formula, symmetry, case, method, remark, result
RuAl, Pm-3m, H at a vacancy of Ru near Ru on Al's site, r²SCAN, it's magnetic in only some functionals, relaxation volume V_rel calculated with a supercell of 216 lattice sites 0.5 Å^3; shortest defect–Ru distance 1.64 Å; Bader charge on the H point-defect atom -0.46 e
"OH/H-terminated Si(100)-(2×1) (one of each per dimer, all OH on the same side of the dimer row)", -, "band of the antisymmetric Mo-O stretch of O bonded to Mo (one mode per cell) at the reacting site after the step O-H* + O-MoO2Cl* → (O)2MoO2* + HCl (earlier: MoO2Cl2 binds at O-H and loses Cl as HCl), 1.2 nm² per periodic cell", r2SCAN+rVV10, not checked against measurements; the product may have lower forms, infrared band strength per cell for out-of-plane polarisation 78 km/mol
single interstitial Pt atom in a-Al₂O₃, -, average of the lowest-energy sites of the cells, PBEsol on r2SCAN geometries, not checked against measurements; a learned potential made the glass, (+2/0) CTL above the VBM 1.33 eV; acceptor ionization energy (0/-1) 3.41 eV
A-lanthanum oxide, -, "complex of a F-for-O substitution and an Al-for-La substitution, charge 0, spin 1/2, on the O site with 6 La at a mean 2.73 Å, about C1 symmetry, nucleus: La with 7 O at 2.33 to 2.74 Å, 3.86 Å from the atom with the most spin", HSE, the cell is far too small for this state; the isotropic part lacks core polarization, lanthanum-139 principal hyperfine constant closest to zero 21.4 MHz; intermediate-magnitude principal value of the ¹³⁹La hyperfine tensor 22.3 MHz; eigenvalue of the ¹³⁹La hyperfine interaction tensor with the largest absolute value 22.5 MHz
tetragonal PbTiO3, P4mm, interstitial Pd, HSE, -, nearest-neighbor Pd-O distance (charge state +2) 1.98 Å; nearest-neighbor Pd-O distance (charge state +1) 2.11 Å; nearest-neighbor Pd-O distance (charge state 0) 2.09 Å
B on Si's site near the interface of SiO2 on the polar faces of 4H-SiC, -, "1.5 Å into the 4H-SiC from interface 2, the C face, (000-1), of 4H-SiC against SiO2, at a site bonded to 4 C", HSE, one site in one model; this method missed its lab check, "effective electron correlation energy, U_eff, of the defect in charge state 0 0.26 eV"
gas-phase protolysis MoH2(EtCp)2 + HI → MoH2(EtCp)I + EtCpH, -, EtCpH: 1-ethylcyclopentadiene, transition-state theory with Eckart tunneling on PW6B95-D3(BJ)//ωB97X-D3(BJ), the same calculation in ωB97M-V missed its lab check on rates, log₁₀ of the rate coefficient in cm³ molecule⁻¹ s⁻¹ at 100 °C in the high-pressure limit -37.9; log₁₀ of the rate coefficient in cm³ molecule⁻¹ s⁻¹ at 200 °C in the high-pressure limit -32.8; log₁₀ of the rate coefficient in cm³ molecule⁻¹ s⁻¹ at 300 °C in the high-pressure limit -29.5; log₁₀ of the rate coefficient in cm³ molecule⁻¹ s⁻¹ at 400 °C in the high-pressure limit -27.1
the aqueous cleavage of the Ge-O bond of Ge(OH)-OGeOH (a cluster model of GeO) by acid hydrolysis with H3O⁺, -, "3 further explicit waters, etchant at 1 mol/L, an alternative to the lowest path found, associative path", PBE0-D3(BJ)/SMD//B3LYP-D4, this method missed its lab check, "effective activation Gibbs energy at 25 °C (maximum rise above the lowest preceding minimum, reactants included) 33.3 kJ/mol"
CH₃CH₂OH* → CH₃CHOH* + H* on Ir(111) precovered with 7.8 CO/nm², -, slab cell with a surface area of 1.03 nm², RPBE//rev-vdW-DF2, "the layer rearranges into a higher form than its reference, and a lower one may exist", "Ea of the reverse step, with the products adsorbed apart as the reference 0.72 eV; transition-state energy referenced to the vapour-phase reactant 2.11 eV; coverage-induced shift of the transition-state energy from its clean-surface value, both relative to the gas phase 1.39 eV"
a 4-atom Bi cluster on monolayer 1T-PtSe2, -, unreacted with the surface, rev-vdW-DF2, the same calculation in r2SCAN+rVV10 missed its lab check, energy of the non-flat (heaped or upright) geometry referenced to the flat-lying geometry -1.16 eV
wurtzite aluminum nitride, -, "complex of a Zn-for-Al substitution and an O-for-N substitution, charge +1, spin 1/2, about Cs symmetry, nucleus: Al with 4 N at 1.87 to 1.91 Å, 1.91 Å from the atom with the most spin", DD-PBE0 on HSE06 geometries, -, ²⁷Al nuclear quadrupole coupling constant (NQCC) 4.36 MHz; net spin within the atom's Voronoi cell 0.001 electrons
the reaction Ni(CH3N(CH3)CH2C(CH3)O)(dmap)* → Ni(dmap)* + CH3N(CH3)CH2C(CH3)O* on Al-terminated NiAl(100), -, dmap: 1-dimethylamino-2-propoxide, harmonic transition-state theory on optB88-vdW//rev-vdW-DF2, the same calculation in rev-vdW-DF2 missed its lab check on barriers; an earlier saddle may be higher, log10 of the backward rate constant in site⁻¹ s⁻¹ at 300 °C and unit coverages -2.3